{"formula": "N₂H₄* → 2 NH₂* on acac-precovered Mo(110) (2.3 acac/nm²)", "case": "1.75 nm² cell, acac: acetylacetonate", "xc": "optB88-vdW//rev-vdW-DF2", "remark": "the same calculation in rev-vdW-DF2 missed its lab check on clean surfaces' barriers; the layer rearranges into a lower form than its reference; the layer has a lower arrangement that the search missed", "Ea of the reverse step, with the products adsorbed apart as the reference [eV]": 2.62}
{"formula": "reaction N2H4* → 2 NH2* on Ir(111) precovered with 1.9 hfac per nm²", "case": "1.61 nm² cell, hfac: hexafluoroacetylacetonate", "xc": "RPBE//rev-vdW-DF2", "remark": "the layer rearranges into a higher form than its reference, and a lower one may exist; the barrier may be too low, as DFT didn't follow the whole path", "Ea of the reverse step, with the products adsorbed apart as the reference [eV]": 0.78}